Computed values

Calculations on Fe_Al in AlN (total magnetization (μB): 4 for q = +1, 5 for q = 0) with HSE06 hybrid DFT (remark: such barriers missed their lab check, and real ones can be far lower) yield a classical activation energy for hole capture at charge 0, from the CC diagram of 0.01 eV and an Eb (Marcus), hole capture, q = 0 of 0.01 eV.